Q: What does DFT-r2SCAN give for IrNi3 in C2/m?
A: The bulk elastic modulus is 245 GPa.

Q: What does r2SCAN+rVV10 give for C11H16NO5P in P21?
A: The formation energy per atom is -0.49 eV per atom.